When a (110)-cut slab of Ga₂NP (about 9 Å thick (on the ordered crystal's own axes)) is calculated with DFT (LDA), the electron affinity is 4.2 eV. We ran r²SCAN+rVV10 on Ge substituting for O in alpha-Ga2O3 [R-3c] (1 in 24) and found that its substitution energy is 8.9 eV. When Y₂GeAs(010) [Cmcm] (11.1 Å film) is calculated with DFT-r2SCAN, the surface energy is 0.9 J/m². When the (10-10) surface of FeAl6Ge2 [P-62m] (11.7 Å film) is calculated with v2-sregTM, the work function is 3.9 eV. We ran WC on the point defect Ni_{Ag}⁰ in AgNi₂IO₆ [R3] (40-atom cell, from the pure elements) (remark: doubtful: it includes the strain energy of another functional's geometry) and found that its defect formation energy is -1.1 eV. When the (010) surface of RuSnSe [P21/c] (9.4 Å film) is calculated with DFT-HSE06, the calculated band gap is 0.0 eV. We ran DFT-PBEsol on the point defect Vac_{Nb}⁰ (site 4 of 4) in Nb₂WAlC₂ [P3m1] (48-atom cell, from the pure elements) and found that its defect formation energy is 4.6 eV. We ran rev-vdW-DF2 on a neutral Nb vacancy in 2H-NbSe2 [P63/mmc] (24-atom cell) and found that its density of states within about 0.4 eV of the Fermi level is 0.628 states/eV per atom. When GeSiS₃ [P2₁/c] is calculated with rVV10, the hole mass (harmonic mean over directions) is 1.227 m_e, the shear modulus (Hill average) is 14.35 GPa, the Young's modulus (Hill average) is 35.86 GPa and the Poisson's ratio (Hill average) is 0.249. When Co₄ZnGa₃(110) [P4/mmm] (10.0 Å film) is calculated with PET-OMat-S (machine-learned potential), the surface energy is 1.5 J/m². When Co₂ZnSi(110) [P4/mmm] (11.4 Å film) is calculated with DFT-HSE06 (remark: doubtful: it includes the strain energy of another functional's geometry), the surface energy is 2.0 J/m². When the point defect Vac_{Y}⁰ in Y₂Ni₄AuAs₃ [P-4m2] (30-atom cell) is calculated with r²SCAN+rVV10, the density of states within about 0.4 eV of the Fermi level is 0.592 states/eV per atom. When the point defect Ti_{Fe} in MgFe₂O₄ [P2/m] (1 in 8) is calculated with DFT-r2SCAN, the substitution energy is -4.1 eV. When the point defect Vac_{Ti}⁰ (site 3 of 4) in ZrTi₄NbN₆ [P3m1] (48-atom cell, from the pure elements) is calculated with optB88-vdW (remark: doubtful: it includes the strain energy of another functional's geometry), the defect formation energy is 3.5 eV. When hexagonal LaH₃O₃(0001) [P6₃/m] (9.5 Å film) is calculated with HISS, the electron affinity is 0.9 eV. We ran DFT-HSE06 on CaPt₂Ga₂(100) [P4/nmm] (6.1 Å film) and found that its work function is 3.8 eV. We ran DFT-HSE06 on GaTaO₄(110) [Pnc2] (8.5 Å film) and found that its calculated smallest direct gap is 5.125 eV. When the point defect Vac_{Rh}⁰ in TiRh₂Al [I4/mmm] (32-atom cell) is calculated with r²SCAN+SOC, the density of states within about 0.4 eV of the Fermi level is 0.358 states/eV per atom. When the point defect Cr_{Mn} in TaMn₄Rh [F-43m] (1 in 16) is calculated with DFT-r2SCAN, the lattice constant a is 6.642 Å, the mean distance from the doped site to its 6 nearest neighbours is 2.344 Å and the change in volume per atom is 0.318 %. We ran optB88-vdW on the point defect Cuᵢ⁰ in BaLaF₅ [C2/c] (28-atom cell) and found that its net spin moment of the cell is 1 μB and its largest spin moment on one atom is 0.451 μB. We ran DFT (LDA) on Nb₂Mo₆C₃N₅ [P3m1] (remark: doubtful: it includes the strain energy of another functional's geometry) and found that its energy of formation is -0.8 eV per atom. We ran DFT (LDA) on TaNb₃Ni₂Si₄ [Cm] (remark: doubtful: it includes the strain energy of another functional's geometry) and found that its energy of formation is -0.8 eV per atom. When In₆NSbP₂As₂ [Cm] is calculated with DFT-PBEsol, the energy of formation is 0.0 eV per atom. We ran SG4 on a neutral As vacancy (site 2 of 3) in Zr2CuAs4 [P-4m2] (28-atom cell, from the pure elements) (remark: doubtful: it includes the strain energy of another functional's geometry) and found that its defect formation energy is 0.8 eV. When AgGa2Al3 [C2/m] is calculated with DFT-r2SCAN, the shortest distance between two atoms is 2.814 Å. When Hf substituting for Pd in Pd2In3 [P-3m1] (1 in 12) is calculated with r²SCAN+rVV10, the density of states within about 0.4 eV of the Fermi level is 0.318 states/eV per atom. We ran DFT-PBEsol on the point defect W_{Cr}⁰ in WCr₂BiO₈ [Cmmm] (24-atom cell) and found that its mean outward shift of the defect site's first shell of neighbours is -0.033 Å and its largest shift of a host atom is 0.116 Å. We ran HSE06+D3(BJ) on MoVSe2Te2 [P-6m2] and found that its largest spin moment on one atom is 1.366 μB. When Mg₃Au₂In(110) [P4/mmm] (9.4 Å film) is calculated with DFT-HSE06, the density of states within about 0.2 eV of the Fermi level is 0.313 states/eV per atom. When the point defect Vac_{Mg}⁰ (10-fold site) in Mg₁₀LaPd₂ [P-1] (26-atom cell, from the pure elements) is calculated with mBEEF (remark: doubtful: it includes the strain energy of another functional's geometry), the defect formation energy is 0.9 eV. When the point defect Vac_{Se}⁰ (site 1 of 2) in a sheet of Mo₂SSe₂Te (36-atom cell) is calculated with DFT (LDA) (remark: doubtful), the ionization potential is 5.0 eV. We ran vdW-DF-C09 on the point defect As_{P} in W₃P [C2] (1 in 8) (remark: doubtful: it includes the strain energy of another functional's geometry) and found that its substitution energy is 1.9 eV.